DFT results

W-for-Si substitution at the (101) twin boundary of MnP-structure NiSi, 0.99 solute atoms per nm² by r2SCAN meta-GGA (remark: not checked against measurements; a lower structure may exist) -> segregation energy from the same sort of site in bulk NiSi (negative if bound) (most stable site) -1.39 eV